Calculated properties

Formula, Symmetry, System, Method, Remark, Quadrupole coupling eQVzz/h of ¹⁷O [MHz], Net spin on the atom (in its Voronoi cell) [electrons]
monoclinic ZrO2, P21/c, "bismuth dopant on a zirconium site (Bi(Zr)), charge 0, spin 1/2, about C1 symmetry, nucleus: O with 2 Zr at 2.03 to 2.14 Å and 1 Bi at 2.13 Å, 2.13 Å from the atom with the most spin", r2SCAN on HSE06 geometries, this charge is never the stable one, -3.24, 0.110
corundum (Al2O3), -, "silicon–chlorine defect pair (Si(Al)–Cl(O)), charge -1, spin 1/2, about C1 symmetry, nucleus: O with 1 Si at 1.87 Å and 3 Al at 1.88 to 1.95 Å, 1.87 Å from the atom with the most spin", r2SCAN on HSE06 geometries, -, -1.73, 0.046
polar orthorhombic HfO2, Pca21, "tantalum–scandium defect pair (Ta(Hf)–Sc(Hf)), charge +1, spin 1/2, about C1 symmetry, nucleus: O with 1 Sc at 2.15 Å and 2 Hf at 2.24 Å, with the most spin", r2SCAN on HSE06 geometries, the electron may be partly the host's own, -11.7, 0.711